Relaxed structures from a DFT study of Zn on Hf's site near the interface of amorphous HfO2 on amorphous InGa3Zn2O8

They can include metastable forms and reference structures, such as a clean host or a free molecule. Learned potentials proposed many of the starting structures, and made any amorphous part.

A periodic cell (Ga60Hf79In20O320Zn41, charge -2), relaxed in HSE06:
520
Lattice="11 11 0 -11 11 0 0 0 25.96" pbc="T T T"
O -4.745 8.398 0.015
O 6.227 8.43 0.04
Ga 0.841 15.841 0.141
Ga 0.856 4.866 0.176
O 0.63 1.352 0.397
O 0.633 12.346 0.401
Ga -9.211 9.354 0.555
Ga 1.801 9.38 0.579
O -6.71 10.991 0.656
O 4.298 10.99 0.68
O 4.503 16.75 0.728
O 4.484 5.762 0.758
O 0.482 8.108 0.842
O 0.475 19.086 0.834
O -0.741 5.863 0.945
O -7.573 8.458 0.9
O 3.428 8.468 0.944
O -0.743 16.835 0.92
Zn -6.242 12.899 0.972
Zn 4.764 12.891 0.999
In -1.252 2.447 1.113
In -1.251 13.437 1.09
O -3.301 9.983 1.29
O 7.717 9.965 1.299
O 1.81 16.508 1.631
O 1.815 5.525 1.663
O -3.824 5.859 1.707
Zn 7.292 11.846 1.697
Zn -3.717 11.869 1.679
O -3.828 16.854 1.687
Zn -3.935 7.977 1.782
Zn 7.066 7.967 1.788
In -1.228 9.815 1.832
In 9.785 9.81 1.817
O -9.961 10.374 1.94
O 1.031 10.38 1.966
Ga -6.507 9.776 2.082
Ga 4.504 9.77 2.111
Ga -9.598 12.296 2.143
O -4.794 13.624 2.132
O 6.217 13.621 2.146
Zn -5.314 15.591 2.071
Zn 5.7 15.578 2.078
Ga 1.401 12.291 2.153
O -7.851 13.035 2.177
O 3.149 13.033 2.195
Ga 0.497 17.764 2.241
Ga 0.502 6.784 2.259
O -1.998 7.801 2.349
O -1.983 18.785 2.337
O 0.584 3.033 2.397
O 0.585 14.023 2.402
In 3.455 17.767 2.435
Ga -2.112 5.622 2.532
In 3.462 6.779 2.492
O -1.654 11.86 2.471
O 9.347 11.861 2.478
O -2.105 14.728 2.53
Ga -2.119 16.616 2.516
O -2.099 3.735 2.562
Zn 2.608 3.854 2.691
Zn 2.604 14.855 2.683
O -5.791 8.082 2.854
O 5.217 8.076 2.914
O 5.777 11.049 2.993
O -5.231 11.053 2.977
O 1.709 18.84 3.129
O 1.707 7.854 3.151
O 4.215 4.91 3.377
O 4.217 15.92 3.359
O -0.413 5.803 3.544
O -7.669 10.171 3.454
O 3.333 10.176 3.477
O -0.422 16.788 3.528
Zn -3.456 13.884 3.599
Zn 7.55 13.867 3.625
Ga -9.5 9.65 3.717
Ga 1.508 9.653 3.75
Zn -6.955 12.01 3.694
Zn 4.042 12.011 3.716
Ga 0.148 4.075 3.887
Ga 0.155 15.071 3.89
O -0.705 9.638 3.981
O -0.689 20.646 3.958
O 1.174 11.746 4.1
O -9.829 11.766 4.074
O -2.814 6.058 4.295
O -2.848 17.069 4.261
In -1.951 7.961 4.499
Ga -4.254 10.646 4.456
Ga 6.748 10.638 4.475
In -0.909 11.787 4.512
In 10.088 11.794 4.503
O 1.89 15.305 4.547
In -1.932 18.953 4.479
O 1.881 4.274 4.558
Ga -5.563 7.874 4.705
O -3.91 8.88 4.664
O 7.116 8.878 4.687
Ga 5.468 7.864 4.781
O 3.457 6.893 4.903
O -2.968 11.942 4.943
O 8.019 11.967 4.937
O 3.481 17.916 4.872
O -0.754 2.97 5.044
O -0.75 13.957 5.032
O -4.396 14.576 5.071
O 6.59 14.583 5.082
Ga 3.441 5.054 5.162
Ga 3.454 16.07 5.151
O -7.306 12.949 5.276
O 3.68 12.939 5.302
Ga -3.771 16.198 5.543
Ga -3.776 5.197 5.555
O 1.632 9.29 5.606
O 1.641 20.325 5.572
O -5.095 6.443 5.718
O 5.893 6.414 5.784
O -5.122 11.218 5.97
O 5.874 11.212 5.988
In -9.088 12.243 6.019
In 1.92 12.18 6.053
Ga 2.774 19.041 6.122
Ga 2.791 8.021 6.176
Zn -5.918 13.904 6.157
Zn 5.058 13.913 6.169
O -6.415 8.697 6.333
O 4.593 8.666 6.366
O -1.126 18.846 6.37
O -0.185 0.33 6.549
O -1.26 7.893 6.452
O -0.184 11.297 6.568
Zn 0.037 9.296 6.717
Zn 0.043 20.329 6.681
Ga -0.531 3.411 6.811
O 4.044 4.504 6.821
Ga -3.544 12.072 6.765
Ga 7.442 12.089 6.762
Ga -0.523 14.388 6.8
O 4.068 15.544 6.822
Ga 4.773 10.334 7.142
Ga -6.249 10.378 7.118
O -2.961 16.171 7.211
O 1.063 2.63 7.325
O -3.03 5.183 7.264
O -0.426 5.154 7.301
O 1.063 13.595 7.319
O -0.396 16.126 7.272
Zn -5.327 7.245 7.414
O -7.96 11.009 7.388
O 3.059 10.966 7.425
O -4.662 13.306 7.548
O -1.894 2.345 7.574
Ga -1.853 6.605 7.624
Zn 5.78 7.107 7.566
O -1.883 13.302 7.556
O 6.328 13.327 7.556
Ga -1.844 17.646 7.575
O 2.08 18.44 7.705
O 2.087 7.435 7.765
O -2.676 10.745 7.788
O 8.32 10.774 7.771
O 7.554 7.728 7.996
O -3.582 7.643 8.227
Ga -1.071 11.638 8.208
Ga 9.914 11.662 8.185
Zn 0.942 5.915 8.322
Zn 0.956 16.909 8.264
O -5.206 10.394 8.609
O 5.822 10.371 8.628
In -3.261 14.608 8.629
In -3.301 3.608 8.676
Ga 4.23 4.672 8.734
O 0.436 9.788 8.683
O 0.431 20.803 8.653
Ga 7.476 9.363 8.821
Ga 4.208 15.685 8.764
O -6.438 6.671 8.885
Ga -3.537 9.408 8.858
Ga -8.784 10.342 8.902
Ga 2.227 10.325 8.949
Zn 1.799 2.666 9.032
O 4.572 6.634 8.987
Zn 1.768 13.666 9.032
O 3.767 13.897 9.142
O -0.79 6.893 9.223
Zn -5.527 12.585 9.182
Zn 5.479 12.56 9.162
O -7.215 13.892 9.172
O -0.747 17.903 9.171
O -4.945 15.654 9.341
Ga 2.898 7.374 9.525
O 6.016 15.642 9.539
Ga 2.871 18.403 9.451
O 2.369 5.453 9.632
O -7.52 9.189 9.578
O 2.395 16.475 9.6
O 3.467 9.175 9.665
Ga -0.256 8.693 10.044
O -9.03 11.778 9.973
O 1.941 11.788 9.976
O -1.072 11.978 10.04
O 9.918 11.997 10.015
O -3.78 13.029 10.049
Ga -0.266 19.682 9.995
O -2.038 9.312 10.124
O 8.959 9.335 10.092
O 7.191 13.053 10.08
In -4.665 6.641 10.188
O -2.141 4.158 10.44
O 6.413 8.7 10.428
O -2.028 15.117 10.356
O -4.56 8.836 10.479
In 6.216 6.373 10.602
O 1.346 7.816 10.643
Ga -1.418 16.84 10.612
O 1.364 18.838 10.595
Ga -1.441 5.859 10.687
Ga -6.111 9.909 10.664
Ga 4.944 9.877 10.665
O 4.815 11.71 10.708
O 1.142 3.136 10.774
O -6.155 11.73 10.772
O 1.131 14.165 10.772
Ga -2.669 11.922 11.011
Ga 8.32 11.918 10.99
O -2.812 17.869 11.034
Zn -10.509 11.437 11.119
O -2.848 6.857 11.164
Zn 0.503 11.456 11.181
In -7.687 12.998 11.236
In 3.327 13 11.189
Ga 1.861 4.793 11.43
Ga 1.846 15.824 11.412
Zn -3.75 14.415 11.498
Ga 7.93 8.764 11.607
Zn 7.259 14.461 11.571
O -0.036 5.297 11.698
Ga -3.036 8.818 11.682
O 3.529 15.017 11.712
O -0.021 16.352 11.695
O 3.54 3.99 11.778
O 0.093 20.586 11.83
O -5.905 6.671 11.859
O 0.088 9.602 11.867
In -0.708 3.134 12.049
O 4.686 6.806 11.988
In -0.719 14.17 12.037
O -3.258 10.687 12.213
O 7.701 10.652 12.161
O -4.584 15.83 12.228
O -6.457 9.39 12.374
Ga 1.139 8.015 12.525
O 4.74 9.591 12.453
O -2.674 13.126 12.495
O 8.363 13.073 12.488
Ga 4.732 16.061 12.526
Ga 1.144 19.036 12.487
Ga 4.687 5.072 12.664
O -0.036 1.255 12.798
O -0.023 12.321 12.85
O 2.113 17.331 12.821
O 2.056 6.254 12.86
O -8.205 11.927 12.929
O 2.788 11.943 12.889
O 6.214 15.095 12.969
Zn -5.297 8.066 13.175
Zn 5.654 8.091 13.226
O 7.574 8.165 13.282
O 1.209 3.663 13.362
O -0.406 7.396 13.425
O -3.394 8.228 13.357
Zn 10.38 10.387 13.447
O 1.271 14.747 13.359
O -0.395 18.43 13.429
Zn -0.676 10.414 13.465
Zn -7.512 10.222 13.64
Zn 3.446 10.215 13.607
O -1.34 4.199 13.805
O -1.318 15.222 13.806
Hf 0.237 5.496 13.882
Hf 0.228 16.532 13.883
O 2.179 8.585 14.025
O 2.122 19.63 14.047
Hf 1.52 1.879 14.122
Hf 7.401 11.762 14.056
Hf -3.598 11.906 14.122
Hf 1.61 12.975 14.097
O 4.353 5.186 14.445
O 4.312 16.26 14.37
Zn -2.085 7.444 14.531
Zn -2.104 18.478 14.49
Hf 3.226 6.83 14.71
O -2.112 10.714 14.745
O 8.921 10.655 14.696
O 5.735 12.994 14.687
O -5.248 13.142 14.661
Hf 3.184 17.936 14.705
O -6.079 7.97 14.948
O 4.909 7.95 15.013
Hf 5.712 14.984 15.041
O 0.478 10.671 15.052
O -10.467 10.802 15.053
O 6.141 10.599 15.292
O -4.898 10.675 15.265
O 8.441 13.097 15.319
Zn -5.361 15.016 15.315
O 1.648 5.647 15.376
O -2.479 13.148 15.359
O 1.654 16.708 15.362
O -7.681 10.619 15.53
O 3.272 10.616 15.506
O -8.056 13.42 15.511
O 3.103 13.495 15.469
O -3.69 5.015 15.587
O -0.942 5.923 15.622
O -0.947 16.953 15.627
O -3.751 16.113 15.728
O 0.322 2.2 15.755
Hf -1.876 4.048 15.802
O 0.535 13.061 15.799
Hf -2.031 15.159 15.788
Hf -6.385 12.092 16.031
O -3.066 7.895 16.145
Hf 1.601 9.418 16.126
Hf -9.407 9.46 16.147
Hf -1.035 11.828 16.107
Hf 9.905 11.823 16.098
Hf 4.626 11.964 16.108
O -3.012 18.971 16.111
Hf 6.167 8.831 16.441
Hf -4.849 8.886 16.421
O 2.715 7.628 16.602
O 2.741 18.705 16.588
O -0.002 8.085 16.711
O 0.02 19.103 16.726
O 5.407 14.926 17.03
O -0.043 15.068 17.022
O -0.064 4.112 17.069
Hf 0.674 6.185 17.078
Hf 1.86 13.976 17.144
Hf 0.645 17.165 17.072
Hf 1.789 2.978 17.151
O -5.629 15.012 17.252
O -5.518 7.165 17.515
O -0.905 10.355 17.498
O 10.072 10.371 17.502
O 5.506 7.176 17.607
O -5.13 12.187 17.607
O 5.973 12.193 17.614
O -2.568 4.267 17.715
Hf -1.872 8.485 17.719
Hf -1.873 19.458 17.746
Hf -4.161 5.61 17.788
O -2.553 15.223 17.771
Hf -4.216 16.513 17.828
O -1.512 1.831 17.871
O 7.474 9.643 17.948
O -3.517 9.702 17.879
O 4.922 9.706 17.908
O -8.857 10.102 17.887
O 2.15 10.058 17.882
O -1.446 12.778 17.901
O 3.525 12.841 17.858
O -7.56 12.892 17.907
O 2.15 4.809 18.02
O -6.041 9.646 17.981
O 2.17 15.829 17.995
Hf -7.312 8.049 18.433
Hf 3.701 8.042 18.432
O 0.986 1.763 18.564
O 1.11 12.787 18.58
O -2.766 6.84 18.671
O -2.748 17.803 18.668
Hf -5.779 13.802 18.842
Hf 5.288 13.818 18.797
Hf -0.963 3.644 18.9
O -0.25 5.755 18.921
Hf -0.922 14.6 18.879
O -0.238 16.726 18.914
O 1.673 7.486 18.999
O 1.66 18.497 18.99
Hf -4.632 10.913 19.202
Hf 6.407 10.915 19.211
Hf 10.065 11.427 19.234
Hf -0.951 11.356 19.266
Hf -8.365 11.498 19.309
Hf 2.681 11.474 19.287
O 6.073 15.751 19.412
O -0.865 8.434 19.533
O -4.81 15.635 19.609
O -0.867 19.398 19.554
O 3.848 6.389 19.664
O 3.837 17.419 19.657
O -4.118 13.025 19.799
O 6.914 13.09 19.812
Hf 1.777 5.598 19.922
Hf 1.775 16.604 19.91
O -6.427 11.91 20.002
O 4.633 11.916 19.976
O -7.767 9.392 20.092
O 3.272 9.382 20.089
O -2.672 10.767 20.107
O 8.36 10.803 20.12
O -10.247 10.759 20.16
O 0.788 10.761 20.164
O 0.708 3.892 20.337
O -2.153 4.53 20.27
O 0.763 14.871 20.323
O -2.076 15.479 20.325
Hf -1.547 6.508 20.432
O -1.079 13.022 20.433
O 4.193 14.422 20.428
Hf -1.555 17.485 20.43
O -1.164 2.081 20.459
Hf 0.978 8.752 20.492
O -6.873 14.443 20.463
Hf 0.958 19.75 20.502
O -4.89 9.745 20.937
O 6.135 9.738 20.92
O 2.396 12.544 21.133
O -8.69 12.591 21.142
Hf 4.717 5.314 21.222
Hf -3.515 14.333 21.203
Hf 4.734 16.309 21.166
O 0.398 6.798 21.272
O -2.962 7.685 21.314
Hf 7.608 14.257 21.285
O 0.4 17.767 21.267
O -2.948 18.682 21.333
Hf 0.52 2.293 21.544
Hf 0.596 13.245 21.487
O 2.659 16.59 21.739
O 2.639 5.609 21.758
Hf -2.936 9.627 21.799
Hf 8.096 9.628 21.797
Hf -6.655 9.042 21.857
Hf 4.373 9.052 21.87
O -0.772 9.479 21.917
O -0.741 20.466 21.937
O -4.373 4.903 21.975
O -5.725 7.175 22.002
O 5.263 7.19 22.017
Hf -6.843 13.001 22.007
Hf 4.225 12.991 21.989
O 2.269 8.454 22.15
O -4.407 15.934 22.085
O 2.265 19.427 22.149
O -1.88 5.725 22.479
O -6.808 10.955 22.528
O 4.269 10.963 22.544
O 6.235 13.146 22.518
O -4.838 13.169 22.491
O -1.89 16.753 22.54
O -2.296 2.815 22.937
Hf -3.782 6.677 22.934
O -2.372 13.813 22.85
O -6.812 14.973 22.923
O 4.234 14.955 22.893
Hf -3.786 17.709 22.971
O 0.462 3.478 23.142
Hf 1.619 6.786 23.074
O 0.482 14.419 23.101
Hf 1.615 17.754 23.061
O 0.426 11.908 23.23
O 0.405 0.942 23.253
O -3.844 8.709 23.48
O 7.105 8.758 23.452
O 8.663 10.741 23.492
O -2.365 10.755 23.483
Hf -0.382 10.149 23.716
Hf -0.343 21.144 23.738
Hf -1.33 15.292 23.77
Hf -1.348 4.384 23.862
O 0.316 8.223 23.97
O -6.745 8.919 24.013
O 4.241 8.925 24.029
O -7.856 12.704 24.033
O 3.171 12.703 24.02
O 0.332 19.199 23.97
O 3.073 6.371 24.424
Hf -3.917 13.237 24.364
Hf 7.101 13.221 24.418
O 3.085 17.349 24.405
O 0.293 5.807 24.511
O -5.227 5.968 24.459
O 5.756 5.99 24.495
O 0.278 16.776 24.481
Hf -7.09 10.855 24.557
Hf 3.941 10.863 24.575
Hf 1.254 2.188 24.677
O -2.549 6.64 24.733
O -4.933 11.329 24.68
O 6.095 11.325 24.726
Hf 1.272 13.144 24.663
Hf 4.124 4.505 24.793
Hf 4.124 15.478 24.765
O -2.626 17.796 24.787
O -2.996 3.977 25.016
O -9.086 10.294 24.965
O 1.947 10.326 24.996
O -2.974 14.988 24.963
Hf -3.53 9.95 25.13
Hf 7.493 9.928 25.131
Hf -6.388 7.452 25.348
Hf -0.825 7.374 25.395
Hf 4.598 7.47 25.383
O -5.586 14.031 25.397
O 5.409 14.016 25.411
O 2.311 14.813 25.446
Hf -0.826 18.35 25.377
O -0.343 3.514 25.539
O 2.316 3.829 25.478
O -1.425 9.424 25.491
O -0.345 14.477 25.494
O -1.39 20.433 25.498
Zn -3.801 5.523 25.799
Zn -3.77 16.515 25.781
O -2.804 12.362 25.876
O 8.223 12.357 25.908
